Calculated properties

sinoite (disilicon dinitride oxide), As_N / r2SCAN meta-GGA / Bader charge of the As atom in charge state +2: -0.42 e / Bader charge of the As atom in charge state +1: -1.38 e / Bader charge of the As atom in charge state 0: -1.77 e / Bader charge of the As atom in charge state -2: -1.46 e
alpha-Si3N4 (P31c), interstitial As / r2SCAN meta-GGA / Bader charge of the As atom in charge state +3: 1.31 e / Bader charge of the As atom in charge state +2: 0.93 e / Bader charge of the As atom in charge state +1: 0.41 e / Bader charge of the As atom in charge state 0: -0.06 e / Bader charge of the As atom in charge state -1: -0.51 e / Bader charge of the As atom in charge state -2: -1.03 e
cristobalite-like germanium diselenide (I-42d, no. 122), As_Ge / r2SCAN+rVV10 / Bader charge of the As atom in charge state +1: 0.61 e / Bader charge of the As atom in charge state 0: 0.59 e / Bader charge of the As atom in charge state -1: 0.58 e